Calculated properties

Calculations on the reaction BH3(g) + H* → BH2* + H2(g) (exchange with a surface group; the two bonds swap partners) at a surface Si atom at a step's edge on H-covered Si(001)-2×1 with unrebonded SB steps (slab model with a 4.73 nm² lateral cell) with ωB97M-V//r2SCAN+rVV10 with a CCSD(T) cluster correction (remark: not checked against measurements) yield an adsorption energy prior to reaction, negative for binding of -0.61 eV, a reaction energy with both reactants and products at infinite separation of 0.09 eV, a reaction energy excluding product desorption (separated reactants to adsorbed products) of 0.05 eV and an energy cost of desorbing the gaseous product from the surface of 0.03 eV.

Calculations on the etch step (*O)3SiH + HCl(g) → (*O)3SiCl + H2(g) (HCl replacing H) on α-cristobalite SiO2(101) with 4.9 Si-H per nm² (1.63 nm² cell) with rev-vdW-DF2//r2SCAN+rVV10 (remark: not checked against measurements) yield a pre-reaction adsorption energy (negative = favorable) of -0.25 eV, an E_rxn (non-interacting products minus non-interacting reactants) of -0.90 eV, a final-state energy relative to the separated reactants (products still adsorbed) of -0.97 eV and an energy required to desorb the volatile reaction product of 0.07 eV.